First-principles data

cubic MgAlBr₆ (Fm-3m); HSEsol; calculated bandgap energy: 0.00 eV